[PBEsol] ZrVMo₂ [P2/m, #10]: density of states within about 0.2 eV of the Fermi energy = 1.125 states/eV per atom, average electron speed at the Fermi level = 3.926 10⁵ m/s
[EAM (force field)] Fe₅Co₆Pt₂Ni [P4mm, #99]: lowest q = 0 optical phonon frequency ν_opt (minus sign if imaginary) = 50.30 cm^-1
[PBEsol] Ag2CuSn [P3m1], at 10 GPa: volume per atom = 16.1 Å³/atom
[r2SCAN] rock-salt MgSe [Fm3̄m, #225]: one-third of the trace of the high-frequency dielectric tensor = 5.759; vs lab value: electronic permittivity 5.95 (rock-salt)